Simulation summary

* outward diffusion of N at the Al-terminated Al3Ti(110) surface, the most weakly bound atom of an adsorbed layer of 5.7 N atoms/nm² (4 per cell), with the others left on the surface, from its most stable site up to 2.15 Å deep to that on the surface: BEEF-vdW + harmonic transition-state theory on rescaled rev-vdW-DF2 geometries and vibrations (remark: not checked against measurements) log10 of the rate constant in s⁻¹ (200 °C) 10.2, log10 of the rate constant in s⁻¹ (300 °C) 10.7, log10 of the rate constant in s⁻¹ (400 °C) 11.0
* F diffusion into the Mo(111) surface, 1.9 F nm⁻², initial state: lowest-energy site ≤ 2.15 Å deep, final state: lowest-energy site 2.15–4.3 Å deep: RPBE + harmonic transition-state theory on rescaled rev-vdW-DF2 geometries and vibrations (remark: not checked against measurements) log10 of the rate constant in s⁻¹ (200 °C) 4.7, log10 of the rate constant in s⁻¹ (300 °C) 6.0, log10 of the rate constant in s⁻¹ (400 °C) 7.0
* non-crystalline Si4O5N2, reaction Si-O + HCl → Si-Cl + H-O of one molecule with one Si-O bond, a single typical 1.61 Å bond between the attacked Si (bound to 2 O, 2 N) and the leaving O (bound to 2 Si, bond angle 167°): transition-state theory on r²SCAN+rVV10 (remark: not checked against measurements; a learned potential made the glass; may be several orders of magnitude too high; the highest of 2 saddles; a higher saddle may lie on the way; no tunnelling or back reaction) log10 of the rate constant in s⁻¹ (once the molecule is beside the bond, 25 °C) -4.3, log10 of the rate per bond in s⁻¹ (in equilibrium with the gas at 1 bar, 25 °C) -20.8
* outward migration of atomic nitrogen at the silicon-terminated (111) surface of NiSi2, N coverage 5.9 atoms/nm² (3 per cell), most weakly bound atom moving from its most stable subsurface site (depth ≤ 2.58 Å) to its most stable surface site, the rest staying adsorbed: rev-vdW-DF2 + harmonic transition-state theory (remark: not checked against measurements; the layer reconstructs the surface, and other reconstructions may be lower; a whole plane shifted sideways, so it may depend on the slab's size; the saddle leads to a state with a displaced host atom) log10 of the rate constant in s⁻¹ (200 °C) -1.8, log10 of the rate constant in s⁻¹ (300 °C) 0.8, log10 of the rate constant in s⁻¹ (400 °C) 2.6